Calculated properties

Ru2TaMg (Fm-3m, no. 225) | r2SCAN | calculated band gap 0.00 eV